bare Mo(110), dimethylbis(methylcyclopentadienyl)hafnium adsorbed, 1.12 nm² cell
functional: RPBE//r2SCAN+rVV10
remark: not checked against measurements; the adsorbed molecule has a nearly broken bond
molecular E_ads, negative for exothermic adsorption: 0.78 eV

bare TiN(100) slab, reaction [C6H5O3P]H* + MoCl5 → [C6H5O3P]MoCl4* + HCl at a full inhibitor layer of phenylphosphonic acid (bound by PhPO3H2 → PC6H6O3* + ½ H2; 4.5 per nm²), slab cell with a surface area of 1.78 nm²
functional: optB88-vdW//r2SCAN+rVV10
remark: not checked against measurements; from a constrained structure, not a true saddle; the adsorbed precursor is ionized, so this holds only at about one per cell
activation energy Ea referenced to the adsorbed state: 3.56 eV

amorphous MoO3, OH coverage 4.1 nm⁻² (native MoOx model), reaction Ru(EtCp)2 → C14H17Ru* + H* (by C-H scission; Ru(EtCp)2 = bis(ethylcyclopentadienyl)ruthenium) at a full inhibitor layer of (dimethylamino)trimethylsilane (bound by SiMe3(NMe2) + H* → SiC3H9* + C2H7N; 2.7 per nm²), less one molecule per cell,, 1.46 nm² slab cell, gas phase at 10 Pa
functional: transition-state theory on HSE06-D3(BJ)//r2SCAN+rVV10
remark: not checked against measurements; a lower path may exist; a surface atom is drawn up, over an unknown barrier; from a constrained structure, not a true saddle; one patch of a glass that a learned potential made; the product can fall back, so it assumes a further step that takes 1 s; with estimated vibrations
log10 of the net rate per site in s⁻¹ at 150 °C, ignoring competing reactions: -8.5
log10 of the net rate per site in s⁻¹ at 250 °C, ignoring competing reactions: -9.6
log10 of the net rate per site in s⁻¹ at 350 °C, ignoring competing reactions: -10.2

clean W(110), trichloro(cyclopentadienyl)hafnium adsorbed on a full inhibitor layer of aniline (bound by aniline → C6H6N* + ½ H2; 2.7 per nm²), less one molecule per cell,, 1.48 nm² slab cell, gas phase at 10 Pa
functional: transition-state theory on rev-vdW-DF2//r2SCAN+rVV10
remark: not checked against measurements; with estimated vibrations
log10(equilibrium coverage) of the molecularly adsorbed species at 250 °C, as a fraction of sites and with reactions neglected: -0.8

clean Ru(10-10), reaction Hf(NMe2)4 → C8H23HfN4* + H* (by C-H scission; Hf(NMe2)4 = tetrakis(dimethylamido)hafnium), slab cell with a surface area of 0.92 nm²
functional: r2SCAN+rVV10
remark: crowded by its periodic images; its electronic state is in doubt; r2SCAN+rVV10's magnetism here may be an artefact
Bader partial charge on the reacting Ru atom in the transition-state structure: 0.06 e
Bader partial charge on the reacting C atom in the transition-state structure: 0.21 e
Bader partial charge on the reacting H atom in the transition-state structure: -0.04 e

clean Cu(111), reaction [C6H6N]* + SiH3(NSi2H6) → NSi2H6* + [C6H6N]SiH3 at a full inhibitor layer of aniline (bound by aniline → C6H6N* + ½ H2; 5.4 per nm²), less one molecule per cell,, 1.48 nm² slab cell, gas phase at 10 Pa
functional: transition-state theory on optB88-vdW//r2SCAN+rVV10
remark: not checked against measurements; a higher saddle may lie on the way; from a constrained structure, not a true saddle; the top may be a constrained point on the way into the layer; with estimated vibrations
log10 of the forward rate constant from the adsorbed state (s⁻¹) at 250 °C: -14.1

aminated (001) facet of monoclinic HfO2 with bridge sites occupied by NH2 at 3.8 groups/nm² and OH at 3.8 groups/nm², reaction Mo(CO)6 → Mo(CO)5* + CO, slab cell with a surface area of 1.06 nm²
functional: ωB97M-V//r2SCAN+rVV10
remark: r2SCAN+rVV10 missed its lab check on barriers; the slab has a lower form
activation energy Ea referenced to the adsorbed state: 1.30 eV
transition-state energy referenced to the reactants at infinite separation: 0.60 eV

a-Si3N4 with 4.3 F/nm² and 4.3 NH/nm², tetrakis(tert-butoxo)hafnium adsorbed, slab cell with a surface area of 1.16 nm²
functional: optB88-vdW//r2SCAN+rVV10
remark: not checked against measurements; crowded by its periodic images; one patch of a glass that a learned potential made; the slab has a lower form
molecular E_ads, negative for exothermic adsorption: -1.61 eV

fluorine-functionalized amorphous Al2O3 at a coverage of 7.2 F/nm², bis(ethylbenzene)molybdenum adsorbed, 2.22 nm² slab cell, gas phase at 10 Pa
functional: transition-state theory on optB88-vdW//r2SCAN+rVV10
remark: not checked against measurements; a structure isn't fully relaxed; one patch of a glass that a learned potential made; the slab has a lower form
log10(equilibrium coverage) of the molecularly adsorbed species at 250 °C, as a fraction of sites and with reactions neglected: -1.7

model ruthenium native oxide, disordered RuO2 on Ru(0001), OH density 3.8 per nm², reaction [C6H5N]H* + Ru(EtCp)2 → [C6H5N]Ru(EtCp)* + EtCpH (Ru(EtCp)2 = bis(ethylcyclopentadienyl)ruthenium) at a full inhibitor layer of aniline (bound by aniline + OH* → C6H6N* + H2O; 3.8 per nm²), less one molecule per cell,, 1.57 nm² slab cell, gas phase at 10 Pa
functional: transition-state theory on optB88-vdW//r2SCAN+rVV10
remark: not checked against measurements; its electronic state is in doubt; one patch of a glass that a learned potential made; with estimated vibrations
log10 of the forward rate constant from the adsorbed state (s⁻¹) at 250 °C: -17.3

amorphous SiO2 with 4.1 OH per nm², reaction [C7H5O2]* + HfCl4 → Cl* + [C7H5O2]HfCl3 at a full inhibitor layer of benzoic acid (bound by PhCOOH + OH* → C7H5O2* + H2O; 3.4 per nm²), 1.45 nm² cell
functional: r2SCAN+rVV10
remark: not checked against measurements; an unconfirmed saddle; one patch of a glass that a learned potential made; the slab has a lower form
transition-state energy referenced to the reactants at infinite separation: 0.29 eV
activation energy Ea referenced to the adsorbed state: 1.30 eV

amorphous WO3 with 4.1 × 10¹⁴ OH/cm² (model of W native oxide), reaction O-H* + HfCl4 → O-HfCl3* + HCl at a full inhibitor layer of 3-hexyne (bound by hexyne + H* → C6H11*; 2.7 per nm²), less one molecule per cell,, 1.46 nm² slab cell, gas phase at 10 Pa
functional: transition-state theory on r2SCAN+rVV10
remark: not checked against measurements; one patch of a glass that a learned potential made; with estimated vibrations
activation energy of the reaction from the adsorbed state, from the local Arrhenius slope at 250 °C: 0.64 eV
log10 A (s⁻¹), reaction from the adsorbed state, 250 °C: 13.1
log10 of the forward rate constant from the adsorbed state (s⁻¹) at 250 °C: 7.0
log10 γ (γ = reaction probability per collision) at 250 °C: -1.0

unpassivated (010)-oriented NiSi (Pnma axes, with b the smallest lattice constant), reaction Hf(NMe2)4 → Hf(NMe2)3* + NMe2* (Hf(NMe2)4 = tetrakis(dimethylamido)hafnium) at a full inhibitor layer of butanethiol (bound by BuSH → C4H9S* + H*; 4.4 per nm²), 1.13 nm² slab cell, gas phase at 10 Pa
functional: transition-state theory on r2SCAN+rVV10
remark: not checked against measurements; crowded by its periodic images; from a constrained structure, not a true saddle; the slab has a lower form; with estimated vibrations
log10 A (s⁻¹), reaction from the adsorbed state, 250 °C: 8.2
log10 of the forward rate constant from the adsorbed state (s⁻¹) at 250 °C: -38.4

pristine C54-TiSi2(001), reaction C4H12NSi* + H2O → C4H13NSi + OH* at a full inhibitor layer of bis(dimethylamino)dimethylsilane (bound by SiMe2(NMe2)2 → SiC4H12N* + C2H6N*; 1.3 per nm²), 1.57 nm² slab cell, gas phase at 10 Pa
functional: transition-state theory on rev-vdW-DF2//r2SCAN+rVV10
remark: r2SCAN+rVV10 missed its lab check on layers' densities and losses; the slab has a lower form
activation energy of the reaction from the adsorbed state, from the local Arrhenius slope at 250 °C: 0.40 eV
log10 of the forward rate constant from the adsorbed state (s⁻¹) at 250 °C: 8.7
log10(k_rev/s⁻¹) at 250 °C: 3.2
Arrhenius activation energy of the gaseous product's desorption step, 250 °C: 1.05 eV
log10 of the rate coefficient for desorption of the gaseous product in s⁻¹ at 250 °C: 9.2
log10 γ (γ = reaction probability per collision) at 250 °C: -1.6

bare CoSi2(111), ending in a Si-Co-Si trilayer, reaction [C5H14NSi]* + Ru(tmm)(CO)3 → [C5H14NSi]Ru(tmm)(CO)2* + CO (Ru(tmm)(CO)3 = tricarbonyl(trimethylenemethane)ruthenium) at a full inhibitor layer of (dimethylamino)trimethylsilane (bound by SiMe3(NMe2) → SiC5H14N* + H*; 2.7 per nm²), less one molecule per cell,, 1.10 nm² cell, gas at 10 Pa
functional: transition-state theory on optB88-vdW//r2SCAN+rVV10
remark: not checked against measurements; from a constrained structure, not a true saddle; with estimated vibrations
log10 of the forward rate constant from the adsorbed state (s⁻¹) at 250 °C: -16.9

half-monolayer threefold-hollow O on W(110) in a 2×1 arrangement versus amorphous SiO2 with 4.1 surface OH per nm², initial uptake of MoOCl4 with no inhibitor, partial pressure of the precursor: 10 Pa
functional: transition-state theory on r2SCAN+rVV10 (no better than guessing on published processes)
remark: this method missed its lab check on sticking probabilities; first steps on ideal surfaces, not a film's selectivity; one patch of a glass that a learned potential made; the slab has a lower form; this approach missed its lab check on selectivity; uptake on O-covered W may be too high
decimal logarithm of the uptake-rate ratio O-covered W : SiO2 at 250 °C: 1.2
decimal logarithm of the uptake-rate ratio O-covered W : SiO2 at 400 °C: 1.8
decimal logarithm of the uptake-rate ratio O-covered W : SiO2 at 550 °C: 2.3